* bare amorphous InGaZnO4, surface Ga atom (bonded to 3 O, and to Co of the adsorbate; 1.9 Å below the adsorbate-free surface's top heavy atom) beside intact adsorbed CoCp(CO)2, coverage 0.86 per nm²: r2SCAN+rVV10 (remark: one small patch, and a learned potential made the glass; a bond of the surface opens) minimum bond distance r_min(Ga–O) 1.84 angstrom, d_max(Ga–O) 1.93 angstrom, gallium–cobalt bond distance to the adsorbate 2.30 angstrom